{"formula": "CrAsSe", "sg": "P2₁3", "xc": "MACE-MPA-0 (machine-learned potential)", "shear modulus (Hill average) [GPa]": 40.11, "Young's modulus (Hill average) [GPa]": 98.88, "elastic constant C11 [GPa]": 136.2, "elastic constant C12 [GPa]": 24.32, "elastic constant C44 [GPa]": 32.03, "Poisson's ratio (Hill average)": 0.233}
{"formula": "Ba₃SiO₅", "sg": "I4/mcm", "case": "Br_O defect (next to 6 Ba), site fraction 1/20", "xc": "MGGAC", "calculated widest gap near the Fermi level [eV]": 4.457, "calculated gap between filled and empty levels [eV]": 0.000}
{"formula": "La-Pd-Ag compound La₄Pd₂Ag₅", "sg": "P2/m", "xc": "mTASK", "density of states within about 0.4 eV of the Fermi level [states/eV per atom]": 0.569}
{"formula": "hafnium arsenide HfAs", "sg": "Cmcm", "case": "(0 0 1) surface plane, d_slab = 10.9 Å", "xc": "HSE06", "remark": "doubtful: it includes the strain energy of another functional's geometry", "surface energy [J/m²]": 1.90}
{"formula": "In2Ga3AsSb4", "sg": "Imm2", "xc": "r2SCAN0", "calculated widest gap near the Fermi level [eV]": 1.093, "calculated gap between filled and empty levels [eV]": 1.093}
{"formula": "La-Pd-Hg compound LaPdHg", "sg": "P-62m", "case": "(10-10) surface plane, d_slab = 20.0 Å", "xc": "r2SCAN+D3(BJ)-ATM", "calculated band gap [eV]": 0.00}
{"formula": "Zr-Ti-Ag compound Zr₃Ti₂Ag", "sg": "P4/mmm", "xc": "PBEsol", "density of states within about 0.2 eV of the Fermi level [states/eV per atom]": 1.187, "shear modulus (Hill average) [GPa]": 42.59, "Young's modulus (Hill average) [GPa]": 112.9, "elastic constant C11 [GPa]": 165.5, "elastic constant C12 [GPa]": 59.18, "elastic constant C13 [GPa]": 94.21}
{"formula": "Ta-W compound Ta₄W", "sg": "I4/m", "case": "(1 0 0) surface plane, d_slab = 3.6 Å", "xc": "GAM", "surface energy [J/m²]": 3.62}
{"formula": "Nb-V-Mo compound NbV₂Mo", "sg": "P4/mmm", "case": "Nb_Mo⁰ defect, 32-atom supercell, elemental reference states", "xc": "HSE06", "remark": "doubtful: it includes the strain energy of another functional's geometry", "defect formation energy [eV]": 0.49}
{"formula": "La2SnGe2", "sg": "P4/mbm", "xc": "HSE06", "density of states within about 0.4 eV of the Fermi level [states/eV per atom]": 0.331}
{"formula": "SnMo₃S₇Te", "sg": "P3m1", "case": "Sc_Mo defect (site 1 of 3), site fraction 1/9", "xc": "SevenNet-0 (machine-learned potential)", "remark": "doubtful: it includes the strain energy of another functional's geometry", "substitution energy [eV]": -0.84}
{"formula": "Ta2Mn3Ni", "sg": "R-3m", "xc": "HSE12", "density of states within about 0.4 eV of the Fermi level [states/eV per atom]": 0.469}
{"formula": "Sr3Mg2", "sg": "P4/mbm", "xc": "HSEsol", "density of states within about 0.4 eV of the Fermi level [states/eV per atom]": 0.826}
{"formula": "Hg2Zn3S4Se", "sg": "Cm", "xc": "BEEF-vdW", "remark": "doubtful: it includes the strain energy of another functional's geometry", "energy of formation [eV per atom]": -0.50}
{"formula": "Co-Ga-Sn compound CoGaSn", "sg": "F-43m", "xc": "HISS", "density of states within about 0.4 eV of the Fermi level [states/eV per atom]": 0.435}
{"formula": "sodium copper chromium telluride Na₂Cu₂CrTe₄", "sg": "C2/m", "xc": "PBEsol", "density of states within about 0.2 eV of the Fermi level [states/eV per atom]": 0.306, "spin polarisation near the Fermi level [%]": 17.07, "shear modulus (Hill average) [GPa]": 11.89, "Young's modulus (Hill average) [GPa]": 32.10, "largest spin moment on one atom [μB]": 3.011, "Poisson's ratio (Hill average)": 0.349}
{"formula": "AgNO₃ (0 0 1) surface", "sg": "P2₁2₁2", "case": "d_slab = 10.2 Å", "xc": "HSE06", "electron affinity [eV]": 3.60}
{"formula": "Ca-Mg-Cu compound CaMgCu", "sg": "P4/nmm", "case": "V_Ca⁰ defect, periodic cell with 48 atoms", "xc": "r2SCAN", "mean outward shift of the defect site's first shell of neighbours [Å]": -0.018, "largest shift of a host atom [Å]": 0.143}
{"formula": "palladium silver gallium fluoride PdAg₂GaF₆", "sg": "P-1", "case": "(1 1 0) surface plane, d_slab = 6.5 Å", "xc": "r2SCAN+SOC", "work function [eV]": 6.45}
{"formula": "gamma-MnO₂", "sg": "C2/m", "xc": "r2SCAN+rVV10", "remark": "not the ground state", "net moment [μB per atom]": 1.00}
{"formula": "cesium lead bromide Cs₂PbBr₄", "sg": "C2/m", "case": "(1 0 0) surface plane, d_slab = 6.2 Å", "xc": "HSE06", "electron affinity [eV]": 1.69}
{"formula": "rocksalt SrO", "case": "Se_O defect, site fraction 1/16", "xc": "r2SCAN", "lattice constant a [Å]": 5.254, "mean distance from the doped site to its 6 nearest neighbours [Å]": 2.830, "change in volume per atom [%]": 5.018}
{"formula": "Ti-In compound Ti₅In", "sg": "P-62m", "case": "V_Ti⁰ defect (next to 2 In and 10 Ti), In-rich environment, 36 atoms per supercell", "xc": "PET-OMAD-S (machine-learned potential)", "defect formation energy [eV]": 1.87}
{"formula": "orthorhombic perovskite PbCsCl₃", "xc": "DD-r2SCANH", "calculated widest gap near the Fermi level [eV]": 4.538, "calculated gap between filled and empty levels [eV]": 4.538}
{"formula": "W-Pd compound WPd₃", "case": "(100) thin film, ~9 Å thick ({0001} of the parent hexagonal lattice), outermost Pd replaced by Ni", "xc": "PBEsol", "mean distance to the nearest neighbour [Å]": 2.495, "height between the outermost atoms [Å]": 6.466, "distance from a replaced site to the nearest atom of the rest of the film [Å]": 2.396}
{"formula": "yttrium palladium antimonide YPd₄Sb₂", "sg": "P4₂/mnm", "case": "(0 0 1) surface plane, d_slab = 8.6 Å", "xc": "PBEsol", "work function [eV]": 4.59}
{"formula": "Ga₅P₂As₂Sb (1 0 0) surface", "sg": "C2", "case": "d_slab = 17.9 Å", "xc": "TM", "electron affinity [eV]": 3.69}
{"formula": "Sc2NiAl4Ge2", "sg": "I4/mmm", "case": "(001) surface, 9.3 Å film", "xc": "HSE06", "calculated band gap [eV]": 0.00}
{"formula": "CdHg6Te7", "sg": "P1", "xc": "PBE0", "calculated widest gap near the Fermi level [eV]": 0.771, "calculated gap between filled and empty levels [eV]": 0.771}
{"formula": "V-Cr compound V₃Cr₅", "sg": "Cmmm", "case": "Vac_Cr⁰ defect (site 3 of 3), V-rich environment, 32 atoms per supercell", "xc": "SevenNet-0 (machine-learned potential)", "defect formation energy [eV]": 1.44}
{"formula": "tungsten titanium molybdenum telluride WTiMo₂Te₈", "sg": "P-6m2", "case": "W_Mo⁰ defect, periodic cell with 48 atoms", "xc": "OFR2", "density of states within about 0.4 eV of the Fermi level [states/eV per atom]": 0.269}
{"formula": "SnHgAg₂Se₂Te₂", "sg": "Fmm2", "case": "Bi_Sn defect, site fraction 1/4", "xc": "r2SCAN", "density of states within about 0.4 eV of the Fermi level [states/eV per atom]": 0.295}